InAlP2 in Pmn21 by PET-OMAD-S (machine-learned potential) -> volume 22.8 A^3/atom
TiNb2Ni2Ru in #139 by r2SCAN+rVV10 (remark: doubtful: the cell and its end members may not have kept one structure) -> ΔE_mix vs. P4/mmm TiNb2Ru3 and P4/mmm TiNb2Ni3 -12.12 meV per atom
Ga5PAsSb3 in #160, uniaxially strained by +0.5% along [11-20] by DFT-r2SCAN (remark: without LO-TO splitting) -> highest phonon wavenumber at q = 0 (without LO–TO splitting) 345 1/cm
W2V3 in Fmmm by DFT-r2SCAN (remark: without LO-TO splitting) -> highest phonon wavenumber at q = 0 (without LO–TO splitting) 277 1/cm
SrCaRh4Sn4 in #65 by HSE12s -> volume 21.9 A^3/atom
Hf2PdNi3Al2 in P-4m2 by DFT-r2SCAN -> ΔH_f -0.67 eV atom⁻¹
CsRbAuBi in Ama2, on the lattice of CsKAuBi by GW (G0W0 from r2SCAN) -> calculated band gap E_g 1.75 eV
rhombohedral NiF3 in R-3c by DFT-r2SCAN -> maximum site-projected spin moment 0.959 μB